compound, space group, case, theory, remark, result
aluminium nitride, No. 186, "wurtzite, uniaxial compression along [0001], all other stress components relaxed", r²SCAN, -, "lowest vibrational frequency of a small supercell strained 8% in compression (rigid translations removed, imaginary shown as negative) 6.32 THz"
W, Im-3m, "under a constant hydrostatic pressure of 4 GPa, in shear on (112) along [-1-11], other stresses relaxed, stress and strain counted from the hydrostatic state", r²SCAN, -, frequency of the softest non-translational phonon mode in a small supercell under 17.5% shear strain (negative values denote imaginary modes) 2.63 THz
columbium, No. 229, fully relaxed (110)[1-11] shear deformation, r²SCAN, the structure may change to another form before the highest stress, frequency of the softest non-translational phonon mode in a small supercell under 21% shear strain (negative values denote imaginary modes) 1.08 THz
elemental silicon, No. 227, "compressive loading in the [110] direction, uniaxial stress state", r²SCAN, -, "lowest vibrational frequency of a small supercell strained 14% in compression (rigid translations removed, imaginary shown as negative) 3.41 THz"
nickel monosilicide, No. 62, "isostructural with MnP, axes chosen so that b < a < c, pulled parallel to [110], only the axial stress nonzero", r²SCAN, -, frequency of the softest non-translational phonon mode in a small supercell under 12.5% tensile strain (negative values denote imaginary modes) 2.33 THz
gallium mononitride, No. 186, "WZ, (11-22)[-1-123] shear loading, other σ_ij = 0", r²SCAN, -, frequency of the softest non-translational phonon mode in a small supercell under 24.5% shear strain (negative values denote imaginary modes) 2.15 THz
lithium metaniobate, No. 161, "structure type LiNbO3, equal biaxial tensile strain parallel to (10-10), stress-free along the normal", r²SCAN, -, "lowest phonon frequency at 6% biaxial strain (small-supercell wavevectors, translational modes excluded, negative if imaginary) 2.43 THz"
ruthenium monoaluminide, No. 221, "compressive loading in the [100] direction, uniaxial stress state", r²SCAN, the structure may change to another form before the highest stress; past the first instability in r2SCAN, "lowest vibrational frequency of a small supercell strained 19.5% in compression (rigid translations removed, imaginary shown as negative) -4.08 THz; lowest vibrational frequency of a small supercell strained 30% in compression (rigid translations removed, imaginary shown as negative) -8.05 THz"
elemental ruthenium, No. 194, "stretched along [10-11], otherwise unconstrained", r²SCAN, -, frequency of the softest non-translational phonon mode in a small supercell under 8.8% tensile strain (negative values denote imaginary modes) 2.05 THz
trisilicon tetranitride, No. 176, "isostructural with β-Si3N4, under isotropic in-plane tensile strain parallel to (11-20), unconstrained in the perpendicular direction", r²SCAN, -, "lowest phonon frequency at 12% biaxial strain (small-supercell wavevectors, translational modes excluded, negative if imaginary) 5.08 THz; lowest phonon frequency at 16% biaxial strain (small-supercell wavevectors, translational modes excluded, negative if imaginary) 4.56 THz"
elemental tantalum, No. 229, "stretched along [111], otherwise unconstrained", r²SCAN, the structure may change to another form before the highest stress, frequency of the softest non-translational phonon mode in a small supercell under 20% tensile strain (negative values denote imaginary modes) -0.24 THz
gallium monoarsenide, No. 216, "compressive loading in the [111] direction, uniaxial stress state", r²SCAN, past the first instability in r2SCAN, "lowest vibrational frequency of a small supercell strained 20% in compression (rigid translations removed, imaginary shown as negative) 1.28 THz"
tungsten silicide, No. 139, "C11b structure, (010)[100] shear, all other stress components relaxed", r²SCAN, past the first instability in r2SCAN, frequency of the softest non-translational phonon mode in a small supercell under 17.5% shear strain (negative values denote imaginary modes) -3.66 THz; frequency of the softest non-translational phonon mode in a small supercell under 21% shear strain (negative values denote imaginary modes) -5.24 THz; frequency of the softest non-translational phonon mode in a small supercell under 24.5% shear strain (negative values denote imaginary modes) -6.20 THz
Ru2Al3, No. 139, "Os2Al3 prototype, [001] tensile loading, all other stresses zero", r²SCAN, -, frequency of the softest non-translational phonon mode in a small supercell under 15% tensile strain (negative values denote imaginary modes) 0.76 THz
lanthanum sesquioxide, No. 164, "A-type structure, in shear on (10-11) along [-12-10], other stresses relaxed", r²SCAN, "the indices depend on the axes' setting, which may be turned 180° about c from the usual one", frequency of the softest non-translational phonon mode in a small supercell under 24.5% shear strain (negative values denote imaginary modes) 1.20 THz
Rh, Fm-3m, "under a constant hydrostatic pressure of 8 GPa, in tension along [100], other stresses relaxed, stress and strain counted from the hydrostatic state", r²SCAN, "run without spin, though a magnetic state lies lower at the highest stress", frequency of the softest non-translational phonon mode in a small supercell under 10% tensile strain (negative values denote imaginary modes) 1.91 THz
titanium disilicide, No. 70, "C54 phase, b < a < c, (001)[010] shear, all other stress components relaxed", r²SCAN, -, frequency of the softest non-translational phonon mode in a small supercell under 14% shear strain (negative values denote imaginary modes) 4.19 THz; frequency of the softest non-translational phonon mode in a small supercell under 21% shear strain (negative values denote imaginary modes) 3.62 THz
gold dialuminide, No. 225, "CaF2 prototype, tensile axis ∥ [100], all other σ_ij = 0", r²SCAN, past the first instability in r2SCAN, frequency of the softest non-translational phonon mode in a small supercell under 17.5% tensile strain (negative values denote imaginary modes) 1.57 THz; frequency of the softest non-translational phonon mode in a small supercell under 20% tensile strain (negative values denote imaginary modes) 1.53 THz; frequency of the softest non-translational phonon mode in a small supercell under 32.5% tensile strain (negative values denote imaginary modes) 1.03 THz